- hilgardite-1A (Ca₂B₅O₉Cl·H₂O) [P1, No. 1]: DFT (r2SCAN) hole effective mass along [011̄] 2.1 m_0, hole mass m_h at 2 degrees from [011] 7.1 m_0
- Ca₂Ag₃InSn₄ [P4̄m2, No. 115]: DFT (r2SCAN) shortest Ag–Sn bond length 2.66 Å, shortest In–Sn bond length 2.88 Å, shortest Ca–Ag bond length 3.42 Å
- Sc5PtCu2 [I4/mcm]: DFT (r2SCAN) Im ε_inter at ħω = 3 eV 8.3, Im ε_inter at ħω = 5 eV 7.3
- SrAu4GaAl8 [P4mm]: DFT (r2SCAN) perceptual lightness L* 68, colour parameter a* 16, CIE 1976 b* coordinate -7, C* 17
- Zr₃Pd₄Sb₄ [Pm, No. 6]: DFT (r2SCAN) ΔE_f -0.76 eV/atom
- La₂CoZnC [P4/mmm, No. 123]: DFT (r2SCAN) occupation n_5d per La atom 2.4, occupied La 5d band center relative to the Fermi level -2.02 eV, occupation n_4f per La atom 0.2, occupied La 4f band center relative to the Fermi level -1.59 eV, occupation n_3d per Co atom 7.6, occupied Co 3d band center relative to the Fermi level -2.43 eV
- ScRh₂Sn [I4/mmm, No. 139]: DFT (r2SCAN) total DOS at the Fermi energy calculated with SOC 0.30 per eV per atom
- CdC6O4Cl2·3H2O [C2/c]: r2SCAN + SOC valence-band spin-splitting energy 0.00 meV, spin-splitting coefficient α_VB 0.00 eV Å, conduction band spin-splitting energy 0.00 meV, spin-splitting coefficient α_CB 0.00 eV Å
- Co₅NiPt₄ [Pmmm, No. 47]: DFT (r2SCAN) logarithmic volume derivative of the magnetic moment 0.41, modulus of hydrostatic compression 225 GPa
- Ba₃Pd₂Zn₄ [C2/m, No. 12]: DFT (r2SCAN) intraband plasma frequency 3.64 eV, rms Fermi velocity ⟨v_F²⟩^(1/2) 4.41 ×10⁵ m/s, ρ_0λ product 18.3 ×10⁻¹⁶ Ω m², lowest free-carrier plasma energy 3.05 eV, max. plasma freq. 3.96 eV, resistivity × MFP along the best axis 15.9 ×10⁻¹⁶ Ω m²
- La₆Ga₂Al [Immm, No. 71]: DFT (r2SCAN) volume per atom 31.9 Å^3/atom
- Ti5RhZn4 [P4/mmm]: DFT (r2SCAN) (remark: metallic, and in good metals electrons carry most of the heat) ratio of bulk modulus to shear modulus 3.21, longitudinal elastic wave velocity (v_l) 5.32 km/s, transverse speed of sound 2.49 km/s, v_m 2.81 km/s, T_D 338 K, minimum lattice thermal conductivity 0.94 W m-1 K-1
- RbGdZnS3 [Cmcm]: r2SCAN+rVV10 electron band mass 1.80 m_0
- TcAl₆ [Cmcm, No. 63]: DFT (r2SCAN) intraband plasma frequency 3.27 eV, rms Fermi velocity ⟨v_F²⟩^(1/2) 5.46 ×10⁵ m/s, ρ_0λ product 27.5 ×10⁻¹⁶ Ω m², lowest free-carrier plasma energy 2.48 eV, max. plasma freq. 3.72 eV, resistivity × MFP along the best axis 22.4 ×10⁻¹⁶ Ω m²
- LaBiSe₃ [P2₁/m, No. 11]: r2SCAN+rVV10 shifted to the HSE06 gap static index of refraction (electronic only) 3.33, high-frequency dielectric constant ε_∞ 11.1, n at 589 nm 4.19, long-wavelength birefringence 0.133, Δn at 589 nm 0.629, photon energy at which the direct absorption coefficient reaches 1 μm⁻¹ 1.60 eV
- Na₃Co₅O₁₀ [Cm, No. 8]: r2SCAN+U ΔE to next VB (same spin) 0.01 eV
- BaCu₄As₃ [P4/mmm, No. 123]: DFT (r2SCAN) ρ × λ (worst axis) 25.7 ×10⁻¹⁶ Ω m²
- C₁₄H₁₇NO₅ [P2₁, No. 4]: r2SCAN+rVV10 electron m* (∥ b) 9.0 m_0, conduction-band effective mass along a 43 m_0
- ZrTa₂Sn [Cmcm, No. 63]: DFT (r2SCAN) average interband ε₂ between 800 and 2500 nm 32
- Re₂Co₂₁B₆ [Fm3̄m, No. 225]: DFT (r2SCAN) Im ε_inter at ħω = 0.5 eV 101, Im ε_inter at ħω = 0.75 eV 67, Im ε_inter at ħω = 1 eV 54, Im ε_inter at ħω = 1.25 eV 47, Im ε_inter at ħω = 1.5 eV 38, Im ε_inter at ħω = 2 eV 31
- SrAgZn₂Sn [Imm2, No. 44]: DFT (r2SCAN) calculated E_gap with SO coupling 0.00 eV
- MoCoGa [F4̄3m, No. 216]: DFT (r2SCAN) hydrostatic pressure coefficient of the energy gap -0.6 meV/GPa, calculated bandgap volume deformation potential α_V 0.12 eV, calculated rate of change of the minimum vertical gap with the natural logarithm of volume 0.28 eV, modulus of hydrostatic compression 202 GPa
- Y3Cu4Au2 [C2/m]: DFT (r2SCAN) absorption cross section per unit volume of a small sphere in water from 400 to 700 nm 29 μm²/μm³, absorption cross section per unit volume of a small sphere in water from 700 to 1350 nm 3.6 μm²/μm³
- CuInZrS3 [Cmcm]: DFT (r2SCAN) conduction-band effective mass along a 0.33 m_0, m_e* along c 1.6 m_0, electron m* (∥ b) 4.7 m_0